Within r²SCAN+rVV10, the reaction [CH3S]* + Hf(NMe2)4 → NMe2* + [CH3S]Hf(NMe2)3 (Hf(NMe2)4 = tetrakis(dimethylamido)hafnium) at a full inhibitor layer of methanethiol (bound by MeSH → CH3S* + ½ H2; 6.1 per nm²), less one molecule per cell, on bare (111) face of copper (in-plane cell area 1.48 nm²) is found to have a reacting Hf-S distance at the transition state of 2.72 Å, a reacting Hf-N distance at the transition state of 3.48 Å and a reacting N-Cu distance at the transition state of 1.97 Å.